Calculated properties

CaC4O4 [I41/amd] by r²SCAN+D3(BJ) => total (electronic + ionic) dielectric constant 7.5
K3F2Cl [Immm] by r2SCAN meta-GGA => total (electronic + ionic) dielectric constant 5.7
MoN2 [P-6m2] by GGA-PBEsol => total (electronic + ionic) dielectric constant 15.2
Ag2GaBSSe3 [P1], +2% biaxial strain in the (001) plane, other dimensions held by r2SCAN meta-GGA => total (electronic + ionic) dielectric constant 11.2